Simulation summary

- CH4 adsorbed on Si-terminated MnP-type RhSi(011) (axes b < a < c): r2SCAN+rVV10//rev-vdW-DF2 (remark: the same calculation in rev-vdW-DF2 missed its lab check on binding energies) harmonic Gibbs free energy of adsorption at 10 Pa and 200 °C 0.63 eV, harmonic Gibbs free energy of adsorption at 10 Pa and 300 °C 0.78 eV, harmonic Gibbs free energy of adsorption at 10 Pa and 400 °C 0.93 eV
- HF adsorbed on Al-terminated Al3Ta(110): RPBE//rev-vdW-DF2 (remark: the same calculation in rev-vdW-DF2 missed its lab check on binding energies) harmonic Gibbs free energy of adsorption at 10 Pa and 200 °C 0.75 eV, harmonic Gibbs free energy of adsorption at 10 Pa and 300 °C 0.93 eV, harmonic Gibbs free energy of adsorption at 10 Pa and 400 °C 1.12 eV
- SiCl2F2 adsorbed on Si-terminated TaSi2(10-12): r2SCAN+rVV10//rev-vdW-DF2 (remark: the same calculation in rev-vdW-DF2 missed its lab check on binding energies) harmonic Gibbs free energy of adsorption at 10 Pa and 200 °C 0.85 eV, harmonic Gibbs free energy of adsorption at 10 Pa and 300 °C 1.09 eV, harmonic Gibbs free energy of adsorption at 10 Pa and 400 °C 1.32 eV
- Ni(CH2CHCH2)2(ads) on NiSi2(111) with Si termination: optB88-vdW//rev-vdW-DF2 (remark: the same calculation in rev-vdW-DF2 missed its lab check on binding energies) harmonic Gibbs free energy of adsorption at 10 Pa and 200 °C -1.57 eV, harmonic Gibbs free energy of adsorption at 10 Pa and 300 °C -1.29 eV, harmonic Gibbs free energy of adsorption at 10 Pa and 400 °C -1.01 eV